## Ti5WGe2Si2 (#65)
HSE06 results
electronic density of states near the Fermi level (within about 0.2 eV): 0.505 states/eV per atom

## Sc2ZrN2 (11-20) (#166), 9.6 Å thick layer
HSEsol results
electronic density of states near the Fermi level (within about 0.2 eV): 0.403 states/eV per atom

## MnNi2Zn (100) (#139), 5.6 Å thick layer
HSE06 results
remark: doubtful: the cells may be in different spin or electronic states, so their differences needn't come from the stated change
electronic density of states near the Fermi level (within about 0.2 eV): 0.200 states/eV per atom
spin polarization near EF: 14.62 %

## TaFeRhZn (#216)
r2SCAN results
electronic density of states near the Fermi level (within about 0.2 eV): 0.142 states/eV per atom

## In4SbSe3 (I4/mmm), (100) surface, 5.9 Å film
LDA results
electronic density of states near the Fermi level (within about 0.2 eV): 0.272 states/eV per atom

## Ni2HfSi (001) (#51), 6.0 Å thick layer
PBEsol results
electronic density of states near the Fermi level (within about 0.2 eV): 0.852 states/eV per atom

## Nb3W2Mo2 (10-11) (#166), 3.8 Å thick layer
HSE06 results
electronic density of states near the Fermi level (within about 0.2 eV): 0.845 states/eV per atom

## MgIrRhAl (110) (#216), 6.4 Å thick layer
HSE12s results
remark: doubtful
electronic density of states near the Fermi level (within about 0.2 eV): 0.466 states/eV per atom

## RuRh2Pt (110) (#99), 3.8 Å thick layer
PBEsol results
electronic density of states near the Fermi level (within about 0.2 eV): 1.909 states/eV per atom

## NpAsTe (#129)
optB86b-vdW+SOC results
electronic density of states near the Fermi level (within about 0.2 eV): 1.872 states/eV per atom
maximum atom-resolved spin moment: 3.135 Bohr magnetons
maximum magnitude of the site-projected orbital moment: 3.515 Bohr magnetons

## NbWGe4 (100) (#12), 12.5 Å thick layer
r2SCAN results
electronic density of states near the Fermi level (within about 0.2 eV): 0.490 states/eV per atom

## V4W3Cr (110) (#123), 10.7 Å thick layer
HSE06 results
electronic density of states near the Fermi level (within about 0.2 eV): 0.708 states/eV per atom